Crystal	Space group	Case	Method	Remark	Bulk modulus [GPa]
orthorhombic Ag4Cd2InGa	Cmmm	-	PET-OMat-S (machine-learned potential)	-	62
Ba3Sc2WO9	P-3m1	-	PET-OMat-S+D3(BJ) (machine-learned potential)	-	131
monoclinic GaBAl4N6	Cm	-	PBEsol	-	216
rhombohedral SrAu2Ga	R-3m	-	vdW-DF2	doubtful: it relaxed to a cell whose proportions differ from the given one's by over 8%	41
tetragonal Sc2CoPd	P4/mmm	-	PBEsol	-	123
CsRbPb2I6	Pmn21	-	PBEsol	-	13
tetragonal RuNi2Al2Ge	I4/mmm	-	PBEsol	-	188
tetragonal Ba2AgCuS4	P4/mmm	-	PET-OMAD-S (machine-learned potential)	-	55
orthorhombic HfWNb2C4	Pmmm	-	PET-OMat-S (machine-learned potential)	-	283
tetragonal Hf3PdAg2	P4/mmm	-	PET-OMat-S (machine-learned potential)	doubtful: it relaxed to a cell whose proportions differ from the given one's by over 8%	124
rhombohedral Li3LuBr6	R3	-	PBEsol	-	24
triclinic ScAsS4	P-1	-	rVV10	-	25
trigonal YScGaN3	P3m1	-	PET-OMat-S (machine-learned potential)	-	174
monoclinic MgV2S2O4	C2/m	-	PBEsol	-	50
triclinic BaGe2O5	P-1	-	rigid-ion Morse (force field)	-	100
cubic VMo	Pm-3m	(1+1) SL	LDA	-	259
GaAlAsSb	R3m	-	PET-OMat-S (machine-learned potential)	-	53
In2B4P3Sb3	P3m1	-	PBEsol	-	88
tetragonal NbIr5Al4	P4/mmm	-	PET-OMAD-S (machine-learned potential)	-	234
tetragonal Zr2HfGeO8	I-4	-	r2SCAN	-	222
tetragonal Ag2ScInS4	I-4	-	WC	-	68
monoclinic Sn2GeSe2S	Cm	-	PET-MAD-S 1.6 (machine-learned potential)	doubtful: it relaxed to a cell whose proportions differ from the given one's by over 8%	28
trigonal SrInP	P3m1	-	PBEsol	-	42
monoclinic Sr5Ca3N4Se	Cm	-	PBEsol	-	44
orthorhombic TiMoN2	Amm2	-	PET-OMat-S (machine-learned potential)	-	316
Ba3GaO	Pm-3m	-	HSE06	-	34
orthorhombic HfScNi4Si4	Cmmm	-	PET-OMAD-S (machine-learned potential)	-	162
tetragonal NaRhGa	P4/nmm	-	MACE-MPA-0 (machine-learned potential)	-	36
tetragonal La5In	P4/mmm	-	PBEsol	-	30
ScTaTiFe3	I4/mmm	-	PBEsol	-	191
monoclinic GaBiTeSe	Cm	-	PBEsol	-	37
YAuOS	Cmme	-	MACE-MPA-0+D3(BJ) (machine-learned potential)	-	90